Simulation summary

Compound	System	Method	Remark	ΔE_seg from a substitutional site in bulk RuAl (negative = attractive) [eV]
W substituting for Ru at the Σ9 (221)[1-10] symmetric tilt grain boundary in CsCl-type RuAl	substituting for Ru 1.3 Å from the boundary plane, one solute atom per 0.80 nm²	r2SCAN	not checked against measurements	-0.95